First-principles data

Compound & Space group & System & Method & Remark & Result \\
\hline
the reaction CH3CH2OH* → CH3CH2O* + H* on Ru(0001) precovered with 5.9 CH3 per nm² & - & 1.02 nm² cell & harmonic transition-state theory on RPBE//rev-vdW-DF2 & the reactant is unbound in this method, so this means little & log10 of the rate constant of the forward reaction in s⁻¹ at 200 °C 5.9; log10 of the rate constant of the forward reaction in s⁻¹ at 300 °C 7.1; log10 of the rate constant of the forward reaction in s⁻¹ at 400 °C 7.9 \\
cleavage of SiH2Cl2* into SiH2Cl* + Cl* on a δ-Ni2Si(100) slab (cell axes b < a < c) terminated by Ni and pre-covered by 13.4 Si per nm² & - & in-plane cell area 1.05 nm² & rev-vdW-DF2 & this method missed its lab check on clean surfaces' barriers; the surface itself rearranges & E_a from the adsorbed reactant 0.39 eV; E_TS − E(separately adsorbed products) 1.76 eV; saddle-point energy with respect to the gaseous reactant -0.04 eV \\
Hf-O bond cleavage in the Hf(OH)3-OZr(OH)3 cluster model of doped or mixed HfO2 by HCl in aqueous solution & - & pathway with the new ligand coordinating to the metal first, 3 additional explicit waters, preformed etchant complex at 1 mol/L & ωB97M-V/SMD//B3LYP-D4 & this method missed its lab check; includes the metal's uptake of water; the metal may hold too few waters; forms with a further bridge, which can be much lower, were left out & second-step (Hf–O bond scission) transition-state electronic energy relative to the reactants at infinite separation -145.1 kJ/mol \\
Sc/Mo co-substituted Pca2₁ ZrO2 (Sc on 6.25% of cation sites, Mo on 3.12% of cation sites) & - & stress-free, one SQS (Zr29Sc2MoO64), homogeneous switching, polar layers become spacers and spacers become polar & r2SCAN meta-GGA & not checked against measurements & ΔE between final and initial polarization states, E_final − E_initial, with dopants kept on their original sites 2.5 meV per formula unit; spontaneous polarisation along c, taken as half the switched charge 50.2 μC/cm² \\
transition state 4 for H3PO4-mediated Ti-O bond scission in Ti(OH)3-OTi(OH)3, a cluster model of TiO2, in aqueous solution & - & 1 further explicit water, etchant at 1 mol/L, a path on which the metal first binds the new group; at this point: Ti-O breaks & ωB97M-V/SMD//B3LYP-D4 & - & Wiberg bond index of the Ti–O bond to the leaving group 0.09; q_IAO(central Ti) 1.50 e; IAO charge q(O) of the leaving atom -0.79 e \\
clean monoclinic HfO2(-111) surface & - & surface O atom (bonded to 3 Hf, and to Zr of the adsorbate; 0.4 Å below the adsorbate-free surface's top heavy atom) beside intact adsorbed ZrCp(NMe2)3, θ = 0.76 nm⁻² & HSE06 ΔSCF on r2SCAN+rVV10 geometries & its lab check passed, but had no case like this & O 1s binding energy (referenced to the vacuum level of the adsorbate-free surface, calibrated to one measured line) 535.16 eV; ΔE_B(O 1s) relative to the substrate line -0.32 eV \\
AlN(10-10) with all Al on-top sites singly occupied by NH2 and all N on-top sites by H & - & band of the N-C stretch of CH3 bonded to N (mixed with the N-C stretch of CH2 bonded to C and N; C-C stretch of CH3 bonded to C; the highest in wavenumber of 3 such; one mode per cell) at the reacting site after the step N-H* + Hf(NEtMe)4 → N-Hf(NEtMe)3* + HNEtMe, in-plane cell area of 0.9 nm² & GGA-PBEsol & the product may have lower forms & average length of the stretching bonds 1.448 Å \\
2D SnGeSSe sheet with the SnS prototype structure, Ge and S on the upper face and Sn and Se on the lower face & - & clamped-lattice coherent switching, path coordinate s taken over all atoms & r2SCAN+rVV10 & not checked against measurements & polar cation displacement in the armchair direction at s = 1.6 Å -0.44 Å; polar cation displacement in the armchair direction at s = 1.78 Å -0.53 Å; polar cation displacement in the armchair direction at s = 1.99 Å -0.60 Å \\
an extra Sc atom in amorphous sp²-bonded BN & - & mean over cells' lowest sites & HSE06 on r2SCAN geometries & not checked against measurements; the glass is a bond-switching model; charge or spin leaves the guest in some cells; the guest binds to a flaw of the glass in some cells; this method may prefer other sites & (+3/+2) thermodynamic transition level above the valence band edge 0.00 eV \\
CoSi2 & Fm-3m, cubic & antimony atoms randomly occupying silicon lattice sites, concentration 18% on the silicon sublattice, 12.1 per 100 sites overall & LDA on PBEsol geometries & - & N(E_F) 0.29 states/(eV atom) \\
the reaction Mo(OH)Cl4* + H* → MoCl4* + H2O* on Mo/Si-terminated tetragonal MoSi2(110) & - & - & optB88-vdW//rev-vdW-DF2 & this method puts whole depositions too far uphill & reaction energy relative to isolated adsorbed species, without coadsorbate interactions 0.07 eV \\
ordered Hf0.5Zr0.5O2 & Pc, monoclinic & defect pair of interstitial hydrogen and substitutional aluminum on the zirconium site, polar orthorhombic phase, Hf and Zr in alternate (001) planes, charge +1, spin 1/2, about C1 symmetry, nucleus: Zr with 7 O at 2.04 to 2.25 Å, 2.04 Å from the atom with the most spin & DD-PBE0 on HSE06 geometries & a lower, rearranged state exists; the isotropic part lacks core polarization & b(⁹¹Zr) (axial hf coupling, A∥ = a + 2b) 0.60 MHz \\
α-cristobalite SiO2(101) with 4.9 single silanols per nm² & - & reaction O-GaEt2* + O3 → O-GaEt(OOOEt)* (oxidant's insertion; following O-H* + GaEt3 → O-GaEt2* + C2H6; the grafted Ga is bonded to one O and one OH of the surface), 1.63 nm² cell & HSE06-D3(BJ)//r2SCAN+rVV10 & not checked against measurements; a barrierless path may exist; a higher saddle may lie on the way; one determinant describes ozone poorly; the saddle covers only a later part of the step & activation barrier from the start of the path 0.06 eV; transition state energy with respect to the isolated reactants -0.79 eV \\
palladium diffusion along the coincidence-site-lattice interface between copper (111) and titanium-terminated TiN(111) & - & commensurate 4:3 interface supercell, rotated 30°, TiN strained -2.4%/-2.4% & GGA-PBEsol & the same calculation in r2SCAN missed its lab check; an idealized interface; may depend on the cell's width & ΔE_seg (reference: most stable solute site in bulk Cu, negative = segregation favored) -0.27 eV \\
porous organosilicate glass (SiCOH) with a CH3:Si ratio of 2:3 (Si27C18O45H54 model) & - & reaction Si-CH3 + HBr → Si-Br + CH4 of one molecule with one Si-CH3 bond, attack at the Si of one SiO3C1 unit, 1.84 Å bond picked for low saddle-point energy, leaving C attached to 3 H and 1 Si at 111°, 111° and 111° to this bond & r2SCAN+rVV10 & the glass is a bond-switching model & zero-point shift in the energy of the molecular precursor state at the bond (free gas and empty glass as reference) 0.04 eV; zero-point energy correction to the transition-state energy relative to the free gas and the empty glass 0.09 eV; ΔE_ZPE for the reaction of the free gas with the empty glass, with the by-product removed to the gas phase 0.08 eV \\
(0001)-oriented β-Si3N4 covered by NH2 and NH species at respective areal densities of 6.0 and 6.0 per nm² & - & etch step (*N)2(*NH)Si(CH3) + HF(g) + H2O(g) → (*N)2SiF(CH3)···*NH2 + H2O(g) (HF adding across the Si-N back bond (to *NH), with H2O as the proton's relay), simulation cell of 1.50 nm² & rev-vdW-DF2//r2SCAN+rVV10 & not checked against measurements; a proton is already shared or passed in the adsorbed state & combined adsorption energy E_ads of both molecules in the pre-reaction complex (negative if favourable) -1.34 eV \\
N on O's site near the interface of amorphous SiO2 on amorphous InGaZnO4 & - & 0.8 Å into the amorphous InGaZnO4 from interface 1, at a site bonded to 1 Ga + 1 In + 1 Si & HSE06 hybrid DFT & one site in one model; includes a wider rearrangement of the stack; not converged with the cell's size; an unsure charge correction; this method missed its lab check & effective correlation energy U (negative for negative-U behavior), charge state +4 -1.01 eV; effective correlation energy U (negative for negative-U behavior), charge state +3 0.52 eV \\
wurtzite GaN & P6_3mc, hexagonal & defect pair of substitutional phosphorus on the nitrogen site and substitutional manganese on the gallium site, charge 0, spin 2, about C3v symmetry, nucleus: N with 4 Ga at 1.98 to 2.01 Å, 2.65 Å from the atom with the most spin & HSE06 hybrid DFT & - & ¹⁴N isotropic hyperfine coupling constant 1.09 MHz; axial part b of the ¹⁴N hyperfine interaction (A∥ = a_iso + 2b) 0.22 MHz; ¹⁴N nuclear quadrupole coupling constant 0.48 MHz; asymmetry parameter η 0.00; site spin magnetisation (Voronoi-cell integration) 0.011 electrons; local s-channel spin population (PAW-sphere projection) 0.001 electrons \\
the gas-phase ligand exchange InH(CH3)2 + BH3 → InH2(CH3) + BH2CH3 & - & - & CCSD(T)//ωB97X-D3(BJ) & not checked against measurements & reaction enthalpy ΔH_r (298 K) -27.1 kJ/mol \\
Hf(NH2)2Cl2 + NH3 → Hf(NH2)3Cl + HCl (gas-phase protonolysis) & - & - & collision-limit rate theory on PW6B95-D3(BJ)//ωB97X-D3(BJ) & the same calculation in ωB97M-V missed its lab check on rates; no saddle was found, and the real rate may be far lower & upper-bound log₁₀[k_∞(100 °C)/(cm³ molec⁻¹ s⁻¹)] -23.2; upper-bound log₁₀[k_∞(200 °C)/(cm³ molec⁻¹ s⁻¹)] -20.2; upper-bound log₁₀[k_∞(300 °C)/(cm³ molec⁻¹ s⁻¹)] -18.3; upper-bound log₁₀[k_∞(400 °C)/(cm³ molec⁻¹ s⁻¹)] -16.8 \\
hydroxylated (001) surface of anatase TiO2 with 4.7 terminal OH groups per nm² & - & O atom (in ClHOTi; bonded to H and Ti; accepting an H bond from O, donating an H bond to O) of the adsorbed product of the step (O)2TiCl2* + H2O → (O)2TiCl(OH)* + HCl (earlier: TiCl4 binds at O-H and loses Cl as HCl, then the grafted group loses Cl as HCl to another O-H), θ = 0.78 nm⁻² & HSE06 ΔSCF on r2SCAN+rVV10 geometries & not checked against measurements; the real surface's full reconstruction is left out; the product may have lower forms & O 1s XPS peak shift in binding energy, referenced to O with 2 bonded H neighbours in H2O vapour -3.02 eV \\
CH3CHCH2 adsorbed on Al-terminated Ni2Al3(10-11) & - & - & RPBE//rev-vdW-DF2 & the same calculation in rev-vdW-DF2 missed its lab check on binding energies & adsorption free energy in the harmonic approximation at 200 °C and 10 Pa 0.35 eV; adsorption free energy in the harmonic approximation at 300 °C and 10 Pa 0.62 eV; adsorption free energy in the harmonic approximation at 400 °C and 10 Pa 0.89 eV \\
near-interface Ge vacancy in SiO2/Ge(001) & - & 3.4 Å into Ge from interface 1, 4-fold Ge-coordinated site & HISS & one site in one model; one charge is only metastable; a nearby site is lower; a lower state of another sort isn't counted; not converged with the cell's size; the same calculation in HSE06 missed its lab check & E_t − E_v (+1/0), Ge -0.12 eV \\
Ti-for-Al substitution at the CSL interface of NiAl(110) and WC-type TaN(0001) (Ta-terminated) & - & 1.51 nm² of interface per solute atom, surface cell ratio 13:20, relative rotation 16.1°, residual TaN strain 1.5% / -0.6% & r2SCAN meta-GGA & not checked against measurements; an idealized interface, with no sites tried inside the TaN; the host has moments that may be an artifact; the conductor would break within itself first & free surface segregation energy, bulk NiAl substitutional site → NiAl fracture surface (negative when surface-bound) -0.22 eV \\
RhSi & Pnma, orthorhombic & vacancy-mediated migration of gold, substitutional on the Rh site, paired with a Rh vacancy, b < a < c setting & RPBE on r2SCAN geometries & not checked against measurements; an upper bound; activation energies built on it missed their lab check & migration barrier E_m (∥ [010]) 2.80 eV; in-plane (001) migration barrier, upper bound 2.93 eV; maximum saddle-point energy of the dopant-moving jumps, with the lowest dopant–vacancy pair as zero 2.35 eV \\
zinc-blende GaAs & F-43m, cubic & defect pair of substitutional sulfur on the arsenic site and substitutional oxygen on the arsenic site, charge +1, spin 1/2, about Cs symmetry, nucleus: Ga with 4 As at 2.45 Å, 4.08 Å from the atom with the most spin, mean of 2 alike & DD-PBE0 on HSE06 geometries & this charge is never the stable one & site spin magnetisation (Voronoi-cell integration) 0.025 electrons \\
amorphous InGaO_x (In/Ga = 2/1) & - & O atom (bonded to 4 In; to 4 In and 1 Ga without the defect; 3.95 Å from the defect) at interstitial H (charge -1; as a hydroxyl; nearest metals In at 2.4 Å, In at 2.5 Å, In at 2.5 Å, In at 2.6 Å and Ga at 3.0 Å) & LAK on r2SCAN geometries & such values missed their lab check; a learned potential made the glass; metals trap two of the electrons, and in HSE06 such forms are almost never as stable as charge +1; includes a lasting rearrangement of the glass; the sign means little, as η is near 1 & electric quadrupole coupling constant C_Q of the O-17 nucleus -1.28 MHz \\
(111) AlAs surface & F-43m, cubic & Al atom 2.46 Å beneath the outermost atom on one side of a stepped slab, thickness 19.7 Å, in-plane cell 8.03 Å × 8.03 Å, cell angle 60° & r2SCAN meta-GGA & may depend on the slab's thickness & q_Bader 2.00 e; d_min(Al-As) 2.453 Å \\
amorphous mixed oxide of indium, gallium and zinc in the atomic proportions 2:3:1 & - & O atom (neighbours Ga at 1.93 Å (which has 4 O), In at 2.22 Å (6 O), Zn at 2.22 Å (4 O), In at 2.34 Å (6 O); 3.91 Å from the defect) at an O vacancy (charge +2; the missing O was bonded to 1 In and 2 Ga; nearest metals In at 1.9 Å, Ga at 2.5 Å, Ga at 2.6 Å, Ga at 3.0 Å and Ga at 3.3 Å) & HSE06 on r2SCAN geometries & such values missed their lab check; a learned potential made the glass & electric quadrupole coupling constant C_Q of the O-17 nucleus 3.10 MHz; electric field gradient asymmetry parameter 0.62 \\
non-defective Si-O bond near the SiO2-on-4H-SiC interface (polar faces, model 3) & - & 0.2 Å into the amorphous SiO2 from interface 1, the Si face, (0001), of 4H-SiC against SiO2, total charge 0, reaction: Si-O + HF → Si-F + H-O & HSE06 + transition-state theory with a kT/h prefactor & one path at one site in one model; not checked against measurements & common logarithm of the forward rate coefficient in s⁻¹, with zero-point correction, at 125 °C 2.8; common logarithm of the forward rate coefficient in s⁻¹, with zero-point correction, at 400 °C 7.1; base-10 logarithm of the reverse rate constant (s⁻¹) including zero-point energy at 125 °C -7.5; base-10 logarithm of the reverse rate constant (s⁻¹) including zero-point energy at 400 °C 1.1 \\
dissociation step *Co(CH2CCH2)(CO)2 → *Co(CH2CCH2)(CO) + *CO on the (0001) facet of Co & - & - & RPBE//rev-vdW-DF2 & the saddle has no imaginary mode on a rigid slab; an earlier saddle may be higher; the top lies below the separated reactants or products & E_a from the adsorbed reactant -0.19 eV \\
PtAl2 & Fm-3m & Y on Pt's site, rich limits set by the pure elements or spontaneous vacancies, ignoring other compounds & PBEsol on r2SCAN geometries & not checked against measurements & heat of solution of bulk yttrium at the Pt-rich limit 3.15 eV; heat of solution of bulk yttrium at the Al-rich limit 0.55 eV \\